Simulation summary

DFT-r2SCAN gives a Cr atom occupying an In lattice site (Cr_In) in bixbyite In₂O₃ [Ia3̄] (C2-symmetric In site, charge +1, 2 unpaired electrons) a minimum principal value of the onsite force-constant tensor Φ_ii of the chromium atom of 17.1 eV/Å², an on-site force constant of Cr along the intermediate principal axis of 20.5 eV/Å² and a largest eigenvalue of the on-site force-constant matrix of Cr of 23.2 eV/Å².
optB88-vdW//rev-vdW-DF2 predicts that the reaction Ru(CH3NC(CH3)NCH2)(Me-amd)(CO)2* → Ru(Me-amd)(CO)2* + CH3NC(CH3)NCH2* on Ru/Si-terminated CsCl-type RuSi(110) (Me-amd: N,N'-dimethylacetamidinate) (remark: this method puts whole depositions too far uphill) has a ΔE of reaction with adsorbates at infinite separation of -0.76 eV.
HISS gives an O vacancy with 2 added H atoms near the amorphous Al₂O₃/bixbyite In₂O₃(001) interface (at a depth of 0.1 Å in amorphous Al₂O₃ from interface 1) (remark: one site in one model; a metastable level in HSE06; the passivant doesn't stay bonded at the defect; includes a wider rearrangement of the stack; its depth differs with its charge; the same calculation in HSE06 missed its lab check) an ε(+3/+2) above E_V of bixbyite In₂O₃ of 2.93 eV.
DD-r²SCAN gives the Ga-vacancy pair (Ga_Si–V_Si) in zinc-blende Si₀.₅Ge₀.₅ (ordered-alloy cell, N↑ − N↓ equivalent to 0 μB with defect charge -1 and 1 μB with defect charge -2) (remark: the same atoms are lower as another defect; the spin is unsure; the pair isn't bound at some charges) a (1-/2-) thermodynamic transition level above the valence band edge of 0.64 eV and a (1-/2-) thermodynamic transition level below the conduction band edge of 0.45 eV.
DFT-HSE06 gives Mg on Si's site next to N on O's site in α-quartz SiO2 [P3221] (charge +1, spin 1, about C1 symmetry, nucleus: N with 1 O at 1.25 Å and 1 Si at 1.93 Å, part of the defect and with the most spin) a principal component of A(¹⁴N) with the smallest absolute value of 9.67 MHz, an intermediate-magnitude principal value of the ¹⁴N hyperfine tensor of 65.4 MHz, a largest-magnitude principal component of the nitrogen-14 hyperfine interaction of 71.1 MHz and a core spin-polarisation contribution to the ¹⁴N Fermi contact term of -37.1 MHz.
PBEsol + Landauer transport gives the fcc Cu(111) / 4 atomic planes of fcc Ir(111) / fcc Cu(111) junction (listed from the bottom up, matched at 13:12:13 surface cells, strained by up to 2.1%, each crystal's close-packed rows turned from the last one's by 16° then 16°, the two leads aligned) (remark: the same calculation in r2SCAN missed its lab check on sharp joins of pure metals; an idealized interface) an AR of 0.517 fΩ m², an average electron reflection coefficient of 36.5 % and a Landauer G/A of 0.7051 ×10¹⁵ S/m².
unimolecular rate theory on PBE0-D3(BJ) gives gaseous ZrBr4 (10 Pa in 100 Pa of N2) (remark: the same calculation in ωB97M-V missed its lab check on main-group rates) a log10 of an upper bound on the total one-step unimolecular decomposition rate in s⁻¹ at 100 °C of -39.3, a log10 of an upper bound on the total one-step unimolecular decomposition rate in s⁻¹ at 200 °C of -27.4, a log10 of an upper bound on the total one-step unimolecular decomposition rate in s⁻¹ at 300 °C of -20.0 and a log10 of an upper bound on the total one-step unimolecular decomposition rate in s⁻¹ at 400 °C of -14.9.
PBE0-D3(BJ) predicts that the gas-phase reaction SiH2Cl2 → SiHCl + HCl has a reaction enthalpy change, ΔH_rxn (298 K) of 285.8 kJ mol⁻¹ and a reaction entropy at 298 K and 1 bar of 151 J/(mol K).
PBE0-D3(BJ) gives the gas-phase reaction Mo(NEt2)6 → Mo(NEt2)5 + NEt2 (remark: not checked against measurements; a species has a lower, rearranged form) a bond dissociation enthalpy at 298 K of 92.7 kJ mol⁻¹ and a reaction entropy at 298 K and 1 bar of 254 J/(mol K).
RPBE//rev-vdW-DF2 gives the reaction Ni(CH2CHCH)* → Ni* + CH2CHCH* on Si-terminated NiSi2(111) (remark: this method puts whole depositions too far uphill) a ΔE of reaction with adsorbates at infinite separation of -0.48 eV.
HSE06 + transition-state theory with a kT/h prefactor predicts that a near-interface Si dangling bond with two Si and one O back-bonds at SiO₂ on Si-strained Si₀.₇₅Ge₀.₂₅(001) (0.7 Å into the Si0.75Ge0.25 from interface 2, total charge 0, reaction: Si-H + H′2 → Si-H′ + HH′) (remark: one path at one site in one model; this method missed its lab check) has a base-10 logarithm of the zero-point-corrected forward rate in s⁻¹ at 125 °C of -4.5 and a base-10 logarithm of the zero-point-corrected forward rate in s⁻¹ at 400 °C of 2.8.
ωB97M-V//ωB97X-D3(BJ) gives bond cleavage in isolated LiI⁻ to give Li + I⁻ (remark: not checked against measurements) a 0 K dissociation energy of 1.15 eV.
DFT-r2SCAN predicts that ZrSn₂ [Fddd] (r2SCAN-relaxed structure, a < b < c) has a (ρ₀λ)_a, constant mean free path of 16.1 ×10⁻¹⁶ Ω m², a resistivity–mean free path product for transport along b, constant-λ approximation of 18.8 ×10⁻¹⁶ Ω m², a product of bulk resistivity and electron mean free path for current along c, with constant mean free path of 19.6 ×10⁻¹⁶ Ω m² and a ρ_0λ from the directionally averaged conductivity in the constant-mean-free-path approximation of 18.0 ×10⁻¹⁶ Ω m².
DFT-HSE06 predicts that an O vacancy holding two H in amorphous In-Ga-Zn oxide (In:Ga:Zn = 1:2:1) (E_F = E_C, 8 sampled sites capable of trapping electrons) (remark: a learned potential made the glass; not checked against measurements) has a fraction of sites for which q = +2 is the stable charge state of 100 %.
r²SCAN-D4//ωB97X-D3(BJ) gives the ionizing electron–Sn(NH₂)₂ collision producing Sn(NH₂) + NH₂⁺ + 2e in the gas phase (remark: not checked against measurements) a thermodynamic threshold energy at 0 K of 14.16 eV.
r²SCAN+rVV10 predicts that 3-atom Al cluster on the Mo(110) surface (energetically best mounded or standing shape) has a shortest Al-Al bond length in the cluster of 2.53 Å, a shortest interatomic distance to Mo in the surface of 2.56 Å, a net Hirshfeld spin moment of the cluster of 0.0 Bohr magnetons and an E_adh (vs. isolated cluster at its as-adsorbed geometry, positive if bound) of 7.36 eV.
DFT-HSE06 gives N-doped amorphous In-Ga-O (one N_O, In:Ga = 2:1) (average of 3 substituted O sites with 1 In and 2 Ga neighbors) (remark: a learned potential made the glass; not checked against measurements, and a related check on crystals missed; a single hole may be bound too weakly) an effective U parameter (correlation energy) of -0.54 eV.
DFT-PBEsol gives the Si vacancy on Si/Ti-terminated C49 TiSi2(001) (ideal cut) (remark: not checked against measurements; this ideal face wouldn't be stable in equilibrium) an E_f^eff at 300 °C (relative to stoichiometric bulk) of 0.98 eV.
r²SCAN+rVV10 predicts that one Al atom on free-standing pristine monolayer 1H-WSe2, at 6% biaxial tension (at its deepest site) has a vertical distance from the sheet midplane of 0.00 Å, a Q_B(Al) of 1.91 e, a Hirshfeld-partitioned spin magnetization on Al of 0.01 Bohr magnetons, a net magnetic moment (spin) of 1 Bohr magnetons, a nearest-neighbor Al–Se distance of 2.41 Å and a nearest-neighbor Al–W distance of 2.53 Å.
LAK on r²SCAN geometries gives an O atom (bonded to 1 In and 2 Ga at 1.83 to 2.19 Å) in In-Ga-Zn oxide (amorphous, 2:2:1 metal atomic ratio) (sample 6, generated by quenching, no defect introduced) (remark: such values missed their lab check; a learned potential made the glass; the sign means little, as η is near 1) a ¹⁷O quadrupolar coupling constant C_Q of 2.36 MHz.
r²SCAN+rVV10 predicts that polar orthorhombic (Pca21) Hf0.5Zr0.5O2 with Zn on 3.12% of the cation sites and compensating vacancies on 1.56% of the O sites (stress-free, one quasi-random Zr16Hf15ZnO63 cell, uniform polarization reversal with the polar and spacer layers swapping roles) (remark: this method missed its lab check; another path to the same state is lower; real films switch at far lower fields) has an intrinsic coercive field for forward switching, from the steepest slope of the energy path of 17.3 MV/cm and an intrinsic coercive field from the maximum slope of the switching path, backward of 14.7 MV/cm.
r²SCAN+rVV10 gives an F atom (bonded to Al of the surface; 2.2 Å above the adsorbate-free surface's top heavy atom) of reacted WF6 (split into F4W (on Al and O) and 2 × F (on Al)) on clean α-Al₂O₃(0001) slab (surface coverage 0.73 nm⁻²) (remark: other products may be lower) a d(F–Al_surf) of 1.65 Å.
DFT-r2SCAN gives a Zn atom (bonded to 5 O; 3.54 Å from the defect) at an O vacancy (charge 0; the missing O was bonded to 2 In, 1 Ga and 1 Zn; nearest metals Ga at 1.5 Å, Zn at 2.2 Å, In at 2.3 Å, In at 2.8 Å and Ga at 3.3 Å) in amorphous InGaZnO4 (cooled at 270 K/ps) (remark: such values missed their lab check; a learned potential made the glass; the sign means little, as η is near 1) a nuclear quadrupole coupling constant C_Q of ⁶⁷Zn of 14.3 MHz and an electric field gradient asymmetry parameter of 0.93.
r²SCAN+rVV10 gives H₂S on hydroxylated hexagonal La₂O₃(0001) at 10.0 OH nm⁻² (molecular adsorption, coverage 0.83 nm⁻²) (remark: not checked against measurements; one of several forms of this termination; the surface is metastable, as it has a lower form; at best metastable, as a reacted form is lower in r2SCAN+rVV10) a ΔE_ads (negative means binding) of -0.54 eV.
DFT-HSE06 predicts that a Zn atom occupying a Ta lattice site (Zn_Ta) in Aurivillius-phase SrBi₂Ta₂O₉ [Cmc2₁] (remark: the host's gap is unsure) has a (2+/0) thermodynamic transition level above the valence band edge of 0.85 eV and a (2+/0) thermodynamic transition level below the conduction band edge of 2.94 eV.
HSE06 ΔSCF on r²SCAN geometries gives an O atom (neighbours Ga at 1.89 Å (which has 4 O), In at 2.29 Å (5 O), In at 2.34 Å (5 O), In at 2.36 Å (6 O)) in indium gallium oxide (amorphous, 3 In per 1 Ga) (sample 2, generated by quenching, no defect introduced) (remark: not checked against measurements; a learned potential made the glass) a core-electron binding energy shift ΔCEBE of O 1s from the O mean in the defect-free film of 0.04 eV.
HSE06 (relaxed in HSE06) gives interstitial H in amorphous In-Ga-Zn oxide (In:Ga:Zn = 4:1:1) (174-atom sample no. 2) (remark: a learned potential made the glass; the activation energy is too high, to judge by measurements) a percolation threshold energy for long-range hopping above the most stable site, charge state +1 of 1.29 eV.
DLPNO-CCSD(T)/CBS//B3LYP-D4 plus ωB97M-V/SMD solvation with no outer waters gives the reaction of [Sn(OH)₄(H₂O)₂] with C₂H₂O₄ in water to give [Sn(C₂O₄)(OH)₂(H₂O)₂] and 2 H₂O (ligand, in any protonation state: oxalate) (remark: not checked against measurements, and ωB97M-V/SMD's mean absolute error on binding constants is 8.1 log units) a common logarithm of the reaction equilibrium constant at 25 °C of 11.6.
CCSD(T)//PBE0-D3(BJ) gives the gas-phase reaction CoCl2(tmeda) + SiH4 → CoHCl(tmeda) + SiH3Cl (tmeda: tetramethylethylenediamine) (remark: not checked against measurements) a reaction enthalpy change, ΔH_rxn (298 K) of 94.0 kJ mol⁻¹.
ωB97M-V without VV10//ωB97X-D3(BJ) predicts that gaseous GeCl3(OH) (name: trichloro(hydroxy)germane) has a permanent electric dipole moment of 1.35 D.
HSE06 ΔSCF gives an N atom (bonded to 4 Ga at 1.94 to 1.95 Å; 5.0 Å from the defect's centre; 4.0 Å into the GaN from the interface at the Ga face (0001) of GaN) at interstitial H (charge -1; 5.2 Å into the GaN from the interface at the Ga face (0001) of GaN) in a stack of GaN with SiO₂ films on its polar faces (remark: atoms' shifts narrowly missed their lab check; one small model of the interface) a N 1s CLS vs. the same atom with the defect absent of -0.30 eV.
HSE06-D3//r²SCAN+rVV10 gives SiCl4 adsorbed on bare zinc-blende ZnS(110) (molecular adsorption, coverage 0.82 nm⁻²) (remark: the same calculation in r2SCAN+rVV10 missed its lab check; at best metastable, as a reacted form is lower in r2SCAN+rVV10) a ΔE_ads (negative means binding) of -0.71 eV.